{"formula": "beta-Ga2O3", "case": "gallium–oxygen divacancy (V(Ga)–V(O)), charge 0, spin 1/2, on the Ga site with 4 O at a mean 1.84 Å and the O site with 3 Ga at a mean 1.91 Å, about Cs symmetry, nucleus: O with 2 Ga at 1.96 to 1.98 Å, with the most spin", "xc": "hybrid DFT (HSE06)", "net p-electron spin within the atom's projector augmented-wave sphere [electrons]": 0.735}
{"formula": "β-Si3N4", "sg": "P63/m", "case": "C on Si's site next to interstitial O, charge -1, spin 1/2, about C1 symmetry, nucleus: N with 3 Si at 1.74 Å, 2.77 Å from the atom with the most spin", "xc": "hybrid DFT (HSE06)", "remark": "this charge is never the stable one", "net p-electron spin within the atom's projector augmented-wave sphere [electrons]": 0.037}
{"formula": "monoclinic ZrO2", "sg": "P21/c", "case": "C on O's site, charge -1, spin 1/2, on the O site with 4 Zr at a mean 2.21 Å, about C1 symmetry, nucleus: O with 3 Zr at 2.05 to 2.17 Å, 2.96 Å from the atom with the most spin", "xc": "hybrid DFT (HSE06)", "remark": "this charge is never the stable one", "net p-electron spin within the atom's projector augmented-wave sphere [electrons]": 0.016}
{"formula": "baddeleyite-type HfO2", "case": "Hf-site Cu (Cu(Hf)), charge -1, spin 1, about C1 symmetry, nucleus: O with 1 Cu at 2.12 Å and 3 Hf at 2.13 to 2.23 Å, 2.12 Å from the atom with the most spin", "xc": "hybrid DFT (HSE06)", "remark": "the ground state is unsure", "net p-electron spin within the atom's projector augmented-wave sphere [electrons]": 0.082}
{"formula": "wurtzite AlN", "sg": "P63mc, #186", "case": "N-site Ge (Ge(N)), charge +1, spin 1, about Cs symmetry, nucleus: N with 4 Al at 1.87 to 1.91 Å, 3.14 Å from the atom with the most spin, mean of 2 alike", "xc": "hybrid DFT (HSE06)", "net p-electron spin within the atom's projector augmented-wave sphere [electrons]": 0.052}
{"formula": "Si2N2O", "sg": "Cmc21", "case": "Sn on Si's site, charge -1, spin 1/2, about C1 symmetry, nucleus: N with 2 Si at 1.68 to 1.69 Å and 1 Sn at 2.11 Å, 2.11 Å from the atom with the most spin", "xc": "hybrid DFT (HSE06)", "remark": "this charge is never the stable one", "net p-electron spin within the atom's projector augmented-wave sphere [electrons]": 0.006}
{"formula": "alpha-quartz SiO2", "sg": "P3221, #154", "case": "O-site C next to Si-site C (C(O)–C(Si)), charge -1, spin 1/2, about C1 symmetry, nucleus: O with 2 Si at 1.60 to 1.63 Å, 2.84 Å from the atom with the most spin", "xc": "hybrid DFT (HSE06)", "remark": "this charge is never the stable one", "net p-electron spin within the atom's projector augmented-wave sphere [electrons]": 0.016}
{"formula": "InGaZnO4", "sg": "P2/m, #10", "case": "Ga-site Fe (Fe(Ga)), Ga and Zn ordered in rows, charge 0, spin 5/2, about Cs symmetry, nucleus: O with 1 Ga at 1.88 Å, 1 Fe at 1.92 Å and 1 Zn at 1.99 Å, 1.92 Å from the atom with the most spin, mean of 2 alike", "xc": "hybrid DFT (HSE06)", "net p-electron spin within the atom's projector augmented-wave sphere [electrons]": 0.111}
{"formula": "wurtzite ZnO", "case": "native O interstitial (O(i)), charge +1, spin 1/2, about C1 symmetry, nucleus: O with 4 Zn at 1.93 to 1.98 Å, 2.86 Å from the atom with the most spin", "xc": "hybrid DFT (HSE06)", "net p-electron spin within the atom's projector augmented-wave sphere [electrons]": 0.017}
{"formula": "wurtzite GaN", "case": "Ga-site Zn (Zn(Ga)), charge 0, spin 1/2, about Cs symmetry, nucleus: N with 3 Ga at 1.91 to 1.93 Å and 1 Zn at 1.99 Å, 3.32 Å from the atom with the most spin, mean of 2 alike", "xc": "hybrid DFT (HSE06)", "net p-electron spin within the atom's projector augmented-wave sphere [electrons]": 0.044}
{"formula": "rutile TiO2", "sg": "P42/mnm, #136", "case": "Ti-site Cu (Cu(Ti)), charge +2, spin 5/2, about C1 symmetry, nucleus: O with 3 Ti at 1.92 to 2.09 Å, 3.49 Å from the atom with the most spin, mean of 2 alike", "xc": "hybrid DFT (HSE06)", "remark": "a lower, rearranged state exists", "net p-electron spin within the atom's projector augmented-wave sphere [electrons]": 0.058}
{"formula": "α-Al2O3", "case": "native O interstitial (O(i)), charge -1, spin 1/2, about C2 symmetry, nucleus: O with 3 Al at 1.84 to 1.99 Å and 1 O at 1.86 Å, part of the defect and with the most spin, mean of 2 alike", "xc": "hybrid DFT (HSE06)", "remark": "this charge is never the stable one", "net p-electron spin within the atom's projector augmented-wave sphere [electrons]": 0.416}
{"formula": "BN", "sg": "F-43m", "case": "interstitial B, charge 0, spin 1/2, about C2v symmetry, nucleus: N with 4 B at 1.52 to 1.58 Å, 2.23 Å from the atom with the most spin, mean of 4 alike", "xc": "hybrid DFT (HSE06)", "net p-electron spin within the atom's projector augmented-wave sphere [electrons]": 0.012}
{"formula": "3C-SiC", "case": "N in an interstitial position (N(i)), 3C polytype, charge +2, spin 1/2, about C2v symmetry, nucleus: N with 1 C at 1.26 Å and 2 Si at 1.85 Å, part of the defect and with the most spin", "xc": "hybrid DFT (HSE06)", "net p-electron spin within the atom's projector augmented-wave sphere [electrons]": 0.355}
{"formula": "bixbyite In2O3", "case": "F in an interstitial position next to H in an interstitial position (F(i)–H(i)), charge +1, spin 1/2, about C1 symmetry, nucleus: O with 4 In at 2.22 to 2.27 Å and 1 O at 2.45 Å, with the most spin", "xc": "hybrid DFT (HSE06)", "remark": "the defect's images may have set the spin's place", "net p-electron spin within the atom's projector augmented-wave sphere [electrons]": 0.389}